InAl2NP2 in P3m1
functional: HSE
calculated band gap: 0.82 eV